Calculated properties

DFT (r2SCAN) run on Ni5Sn (C2/m) (remark: without LO-TO splitting) finished: highest Γ-point phonon frequency = 287 1/cm
DFT (PBEsol) run on Ba2ScNbO6 (C2/m), lattice parameters set to Sr2ScNbO6 values finished: static dielectric constant κ = 38; vs measured: unstrained Ba2ScNbO6 (phase not stated): static permittivity 35.7 (ceramic, microwave)
DFT (PBEsol) run on La2Ru3Pt (R-3m) finished: compression modulus = 164 GPa
PET-OMAD-S (machine-learned potential) run on GaIn2BP4 (Amm2) finished: formation enthalpy = -0.1 eV/atom
DFT (r2SCAN) run on MgCd2AsClI2 (Pm) finished: formation enthalpy = -0.9 eV/atom
HLE16 run on ordered Al0.8Ga0.2N (Immm), (001) plane strained biaxially by -3.6% finished: average electronic part of the relative permittivity = 5.065, long-wavelength refractive index n_∞ averaged over polarisation directions = 2.251
hybrid DFT (HSE06) run on Zr3GeO8 (P-43m) finished: calculated E_gap = 5.8 eV
HSEsol run on CrHfAs2 (P-3m1), (0001) plane strained biaxially by +2% finished: calculated E_gap = 0.0 eV
DFT (PBEsol) run on Cu2AlGaSTe3 (P1) (remark: doubtful) finished: average electronic part of the relative permittivity = 11.40, long-wavelength refractive index n_∞ averaged over polarisation directions = 3.376
DFT-LDA run on Cu2SnBr6 (R-3), at 8 GPa finished: volume per atom = 20 A^3/atom
DFT (r2SCAN) run on LiScNiSi (F-43m) finished: frequency of the lowest Γ-point optical mode (negative values denote imaginary frequencies) = 211.2 1/cm
GLLB-SC run on ordered Hf0.5Zr0.5O2 (I-4m2), (001) plane strained biaxially by +0.75% finished: calculated lowest direct band-gap energy E_dir = 7.359 eV